Simulation summary

DFT (r2SCAN) gives rhombohedral Ba2CoB2O6 (space group R-3m) (+3.6% biaxial strain in the (0001) plane, other dimensions held) (remark: doubtful) an energy relative to the unstrained cell of 30.82 meV/atom.

PBEsol+D3(BJ) predicts that tetragonal CsCuBr2 (space group P4/nmm) has a calculated smallest direct gap of 1.755 eV.

DFT (PBEsol) predicts that monoclinic CsSiH (space group P21/m) has a hole mass (harmonic mean over directions) of 0.791 m_e, a shear modulus (Hill average) of 6.98 GPa, a Young's modulus (Hill average) of 18.06 GPa, a Poisson's ratio (Hill average) of 0.295 and a longitudinal speed of sound in a polycrystal of 2.613 km/s.

TPSS predicts that cubic KBaHgBi (space group F-43m) has a formation energy of -0.65 eV/atom.

MVS gives Pb2FeNbO6 (space group Fm-3m) (+2.4% uniaxial strain along [110]) (remark: not the ground state) a magnetic moment of 0.50 μB/atom.

DFT (PBEsol) gives tetragonal Hf4Ru3Zn (space group P4/mmm) (at 2 GPa) a volume of 16.5 Å³/atom.

DFT (r2SCAN) predicts that tetragonal MnCu4ZnGaSn (space group P4/mmm) has a density of states within about 0.2 eV of the Fermi level of 0.283 states/eV per atom, a spin polarisation near the Fermi level of -23.42 % and a largest spin moment on one atom of 3.795 μB.

hybrid DFT (HSE06) predicts that TiPd4Ge3 (space group I4/mmm) has an elastic constant C33 of 168.4 GPa, an elastic constant C44 of 19.51 GPa, a Poisson's ratio (Hill average) of 0.424, a longitudinal speed of sound in a polycrystal of 4.393 km/s, a transverse speed of sound in a polycrystal of 1.597 km/s and an elastic Debye temperature of 217.5 K.